Formula & Space group & Method & Mixing energy relative to TiWCoPt and TiWCoNi in the Pmmm structure [meV atom⁻¹] \\
\hline
Ti$_2$W$_2$Co$_2$NiPt & Cmmm, No. 65 & MACE-MPA-0 (machine-learned potential) & 2.696 \\